Q: What does r2SCAN-D4//ωB97X-D3(BJ) give for the gas-phase dissociative electron attachment e⁻ + S2 → S⁻ + S (parent molecule: disulfur) (remark: not checked against measurements)?
A: The thermochemical threshold energy at 0 K is 2.63 eV.

Q: What does PBE0-D3(BJ)//ωB97X-D3(BJ) give for the gas-phase dissociative electron attachment e⁻ + LaH(vinyl)2 → LaH(vinyl)⁻ + C2H3 (remark: not checked against measurements)?
A: The thermochemical threshold energy at 0 K is 2.68 eV.

Q: What does r2SCAN-D4//ωB97X-D3(BJ) give for the reaction InH(g) + e⁻ → In⁺(g) + H⁻(g) + e⁻ (remark: not checked against measurements)?
A: The thermochemical threshold energy at 0 K is 7.65 eV.

Q: What does r2SCAN-D4//ωB97X-D3(BJ) give for the gas-phase dissociative ionization e⁻ + WCp(CO)(NO) → W(CO)(NO)⁺ + Cp + 2 e⁻ (remark: not checked against measurements; the double hybrid and the other functionals disagree; a ground state's spin is unsure)?
A: The thermochemical threshold energy at 0 K is 12.36 eV.

Task: estimate the B2GP-PLYP-D3(BJ)//ωB97X-D3(BJ) result for the gas-phase dissociative ionization e⁻ + CuCl(py) → Cu(py) + Cl⁺ + 2 e⁻ (py: pyridine) (remark: not checked against measurements).
Answer: thermochemical threshold energy at 0 K 17.95 eV

Q: What does r2SCAN-D4//ωB97X-D3(BJ) give for the dissociative (e,2e) reaction of gas-phase HfCl(OH)2 leading to neutral Hf(OH)2 and the Cl⁺ ion (remark: not checked against measurements)?
A: The thermochemical threshold energy at 0 K is 18.68 eV.

Task: estimate the ωB97M-V//ωB97X-D3(BJ) result for the gas-phase dissociative ionization e⁻ + SiCl(OMe) → Si(OMe)⁺ + Cl + 2 e⁻ (remark: not checked against measurements).
Answer: thermochemical threshold energy at 0 K 10.78 eV

Q: What does CCSD(T)//ωB97X-D3(BJ) give for the gas-phase dissociative ionization e⁻ + SiH2MeCl → SiH2Me⁺ + Cl + 2 e⁻ (remark: not checked against measurements)?
A: The thermochemical threshold energy at 0 K is 12.13 eV.